1. a-InGaZnO4 (cooling rate 3 K/ps), Ga atom (bonded to 4 O; 3.60 Å from the defect) at an O vacancy holding one H (charge -1; as H on metal; the missing O was bonded to 2 Ga and 1 Zn; nearest metals Zn at 1.4 Å, Ga at 1.4 Å, Ga at 2.0 Å, Zn at 3.4 Å and Zn at 3.7 Å): HSE06 on r2SCAN geometries (remark: such values missed their lab check; a learned potential made the glass; it may ionize in a larger cell; metals trap two of the electrons, and in HSE06 such forms are almost never as stable as charge +1) ⁷¹Ga quadrupolar coupling constant C_Q 31.2 MHz